{"formula": "HgZnS2", "sg": "Cm", "case": "holes", "xc": "r2SCAN+SOC", "remark": "The undoped crystal's own electrons and holes change the coefficient by 10 μV/K or more up to 10¹⁸ per cm³ at 900 K, and the second set's often at heavier doping and lower temperature too. Those values hang on the gap, and on giving electrons and holes the same relaxation time. r2SCAN usually makes a gap too narrow. HSE06 gives these bands a gap of 1.52 eV", "900 K Seebeck coefficient when doped to 1e+18 carriers per cubic centimeter [μV K⁻¹]": 593, "900 K Seebeck coefficient when doped to 1e+19 carriers per cubic centimeter [μV K⁻¹]": 499, "900 K Seebeck coefficient when doped to 1e+20 carriers per cubic centimeter [μV K⁻¹]": 309, "900 K Seebeck coefficient when doped to 1e+21 carriers per cubic centimeter [μV K⁻¹]": 145}
{"formula": "Ag₂BeSiS₄", "sg": "I4̄, #82", "case": "evaluated at temperature T = 300 K", "xc": "r²SCAN", "median mean free path of heat-carrying phonons [nm]": 8.2, "median group velocity of heat-carrying phonons [km/s]": 1.6, "median lifetime of the phonons responsible for heat conduction [ps]": 7.0}
{"formula": "MoTeSe", "sg": "R3m, #160", "xc": "r2SCAN and r2SCAN+rVV10", "remark": "signs depend on the cell's orientation", "electronic term of the EO tensor element r33 [pm/V]": -2.03, "electronic term of the EO tensor element r13 [pm/V]": 0.06, "electronic term of the EO tensor element r22 [pm/V]": -0.16, "electronic term of the EO tensor element r51 [pm/V]": 0.14}
{"formula": "MgMn₃O₇", "sg": "R3̄, #148", "xc": "r2SCAN+U and HSE06", "ε_s": 12.0}